- L12 TaCo3 (Pm-3m): MGGAC D(E) averaged from about 0.4 eV below to about 0.4 eV above E_F 0.697 states/eV per atom
- rhombohedral FeCo2Ni2 (R-3m, rhombohedral), (10-11)-oriented surface, 8.5 Å film: MEAM (force field) E_surf 2.1 J m⁻²
- monoclinic RbAuZnS2 (C2/m, monoclinic), Se_{S}, 1 in 12: HSE06 (remark: doubtful: it includes the strain energy of another functional's geometry) substitutional energy 0.1 eV
- Mo5B2As (I4/mcm): PET-OMat-S (machine-learned potential) isotropic shear modulus μ (Hill approximation) 100.3 GPa, E_Hill 264.8 GPa, elastic stiffness coefficient c11 404.1 GPa, elastic stiffness coefficient c12 159.4 GPa, elastic stiffness coefficient c13 195.5 GPa, elastic stiffness coefficient c33 306.4 GPa